Computed values

1. pristine (-111) facet of m-HfO2, Cl atom (in Cl3Hf; bonded to Hf, and to Hf of the surface; one of 2 alike) of the adsorbed product of the step HfCl4 → HfCl3* + Cl*, adsorption density 0.76 nm⁻²: HSE06 ΔSCF on r2SCAN+rVV10 geometries (remark: its lab check passed, but had no case like this; the product may have lower forms) Cl 2p3/2 XPS binding energy referred to the vacuum level of the surface before adsorption and calibrated to a single measured peak 203.98 eV
2. pristine RuAl (110) facet, Cl atom (bonded to Al and 2 Ru of the surface) of reacted MoOCl4 (split into Cl3MoO (on Al and Ru) and Cl (on Al and Ru)), adsorption density 1.00 nm⁻²: r2SCAN ΔSCF on r2SCAN+rVV10 geometries (remark: its lab check passed, but had no case like this; other products may be lower) Cl 2p3/2 BE (vs. E_F, one-point calibration to experiment) 198.69 eV